First-principles data

According to HISS, an N vacancy with added O near the interface of SiO2 on Si3N4 (model 2) (0.0 Å into the amorphous Si3N4 from interface 1) (remark: one site in one model; not checked against measurements) has a passivation energy with respect to molecular O2 for EF at midgap of amorphous Si3N4 (exothermic < 0) of -5.06 eV and a ΔE for passivation by H2O with H2 released, negative if exothermic, EF at mid-gap of a-Si3N4 of -2.30 eV.
According to r2SCAN+rVV10, GaMe3 adsorbed on bare rutile GeO2(110) (coverage 0.93 per nm², intact) (remark: at best metastable, as a reacted form is lower in r2SCAN+rVV10) has a net Bader charge of the adsorbate of 0.13 e and a vacuum-level change caused by the adsorbate of -0.09 eV.
At the DD-RSH-CAM level, a platinum atom occupying a cadmium lattice site in ordered Mg0.75Cd0.25Te [P-43m] (an ordered alloy) shows a zero-phonon line energy E_ZPL for capture of a hole by the defect with charge -1 of 1.81 eV, a Franck-Condon shift dFC for capture of a hole by a center of charge -1 of 0.31 eV, an average phonon energy for hole capture in charge state -1 of 23 meV, a lower limit of the Huang-Rhys parameter for hole capture at q = -1 of 13.5, a classical barrier for nonradiative hole capture in charge state -1 of 1.85 eV and a peak emission energy Eem for hole capture at charge -1 (if radiative) of 1.51 eV.
At the r2SCAN on HSE06 geometries level, Mg on Si's site next to S on O's site in α-quartz SiO2 [P3221] (charge +1, spin 1/2, about C1 symmetry, nucleus: O with 2 Si at 1.62 Å, 2.95 Å from the atom with the most spin) (remark: this charge is never the stable one; in a test radical the isotropic part was over 25% off the all-electron value) shows an isotropic hyperfine parameter a for ¹⁷O of -10.8 MHz and an anisotropic part b of the ¹⁷O hyperfine interaction (A∥ = a_iso + 2b) of -3.07 MHz.
At the harmonic transition-state theory on optB88-vdW//rev-vdW-DF2 level, AlH(CH3)2* ⟶ Al(CH3)2* + H* on a 2.5 nm⁻² EtCp-precovered, Al-terminated RuAl(100) surface (1.61 nm² cell) (remark: the same calculation in rev-vdW-DF2 missed its lab check on clean surfaces' barriers; the layer rearranges into a higher form than its reference, and a lower one may exist; the search may have missed a lower arrangement of the layer) shows a log10 k_fwd (s⁻¹) at 200 °C of -1.9, a log10 k_fwd (s⁻¹) at 300 °C of 0.8, a log10 k_fwd (s⁻¹) at 400 °C of 2.6 and a log10 of the reactive sticking coefficient at 300 °C, neglecting site blocking by the layer of -8.4.
At the HSE06 level, w-ZnO with 4.17% Y and 2.08% compensating vacancies on the cation sublattice (stress-free, one quasi-random Zn45Y2O48 cell) (remark: not checked against measurements) shows a k_t² of 8.3 %.
At the DD-RSH-CAM level, a platinum atom occupying a cadmium lattice site in zinc-blende CdS shows a maximum stable charge state, q_max of 1 e and a q_min (lowest stable charge state) of -1 e.
According to r²SCAN, interstitial O next to interstitial O in InGaZnO4 [P2/m] (with its cations ordered, net spin 1 μB at charge +1 and 0 μB at charge 0) (remark: one charge is never the lowest (negative U); the pair isn't bound at some charges; one charge would lose its carrier to a band; this method missed its lab check) has a (0/+) defect level above the top of the valence band of -0.04 eV and a (0/+) defect level below the bottom of the conduction band of 1.83 eV.